| Compound | Space group | Case | Functional | Remark | Result |
|---|---|---|---|---|---|
| Y6BiSe5 | C2/m | - | BEEF-vdW | - | D(E) averaged from about 0.4 eV below to about 0.4 eV above E_F 0.472 states/eV per atom |
| monoclinic Ni2Cu3Al5 | Cm | - | HSE06 | - | D(E) averaged from about 0.4 eV below to about 0.4 eV above E_F 0.224 states/eV per atom |
| monoclinic Ba3NF3 | P21/m | (010) face, film thickness 8.0 Å | PBEsol | - | surface formation energy 0.50 J m-2 |
| ScCoC2 | - | (100)-oriented slab, thickness ≈ 12 Å, Ir substituted for the outermost Co | HISS | - | D(E) averaged from about 0.2 eV below to about 0.2 eV above E_F 0.176 states/eV per atom |
| Na2HgSe2 | I4/mmm | (110) surface, 9.0 Å film | LDA | - | E_vac − E_CBM 4.03 eV |
| Sc2RuPd | P4/mmm | - | PET-MAD-S 1.6 (machine-learned potential) | - | ΔH_f -0.88 eV per atom |
| Ru2Co | P-3m1 | (0001) surface, 18.9 Å film | PBEsol+SOC | - | surface formation energy 2.80 J m-2 |
| monoclinic Si4C | C2/m | point defect V_C^{0}, in the silicon-rich limit, using a cell of 30 atoms | WC | doubtful: it includes the strain energy of another functional's geometry | formation enthalpy 0.64 eV |
| orthorhombic YCuO3 | Pnma | (100) face, film thickness 9.3 Å | PBEsol | - | ionization energy 5.85 eV |
| orthorhombic SrHOI | Pnma | (010) face, film thickness 8.4 Å | r²SCAN | - | ionization energy 5.54 eV |
| rhombohedral Ba2Rh2Zn | R-3m | - | GAM | - | D(E) averaged from about 0.2 eV below to about 0.2 eV above E_F 0.699 states/eV per atom |
| rhombohedral CsRbO | R3m | (11-20) face, film thickness 6.2 Å | PBEsol | - | ionization energy 2.38 eV |
| rhombohedral Ba3Sc4O9 | R-3m | point defect Mn_Sc (site 2 of 2), substituted fraction x = 1/12 | HSE06 | - | substitutional energy 4.66 eV |
| AlB2-type TiB2 | - | (10-11) face, film thickness 6.1 Å | HSE06 | - | D(E) averaged from about 0.2 eV below to about 0.2 eV above E_F 0.246 states/eV per atom |
| Mg2PtPd3 | Cmmm | (010) surface, 6.1 Å film | PBEsol | - | D(E) averaged from about 0.2 eV below to about 0.2 eV above E_F 0.849 states/eV per atom |
| rhombohedral RbAmO2F2 | R-3m | (11-20) face, film thickness 8.5 Å | LDA+U | - | largest local magnetic moment (spin contribution) 3.474 μB |
| orthorhombic PbClBr | Pnma | - | HSEsol | - | calculated direct gap E_g,dir 4.317 eV |
| NiAgCu2Al6 | Cm | neutral Al vacancy (site 4 of 6), 30-atom cell, from the pure elements | optB88-vdW | doubtful: it includes the strain energy of another functional's geometry | formation enthalpy 0.62 eV |
| hexagonal ScZnIn | P63mc | - | HSE06 | - | calculated band-gap energy 0.00 eV |
| PtGaSi | - | (101)-oriented slab, around 10 Å in thickness, indices relative to the ordered structure's axes, outermost Ga exchanged for Al | PBEsol | - | average nearest-neighbor distance 2.478 Å; z_max − z_min of the atomic positions 8.261 Å; minimum distance d_min from a substitution site to any atom in the rest of the slab 2.528 Å |
| hexagonal Ni7B3 | P63mc | point defect B_Ni^{0} (site 2 of 3), 40-atom supercell | r²SCAN+rVV10 | - | D(E) averaged from about 0.4 eV below to about 0.4 eV above E_F 0.597 states/eV per atom |
| InP | - | (110)-oriented slab, thickness ≈ 10 Å, N substituted for the outermost P | PBEsol | - | average nearest-neighbor distance 2.326 Å; z_max − z_min of the atomic positions 7.415 Å; minimum distance d_min from a substitution site to any atom in the rest of the slab 2.141 Å |
| monoclinic ordered Sn0.5Ge0.25Si0.25 | P21/m | (001) face, film thickness: 7.0 Å, termination: H | r²SCAN+rVV10 | - | E_vac − E_CBM 3.84 eV |
| monoclinic ordered Ga0.625Al0.375Sb | Cm | - | r²SCAN | - | unit-cell parameter a 7.529 Å; b 4.348 Å; c-axis length 28.51 Å |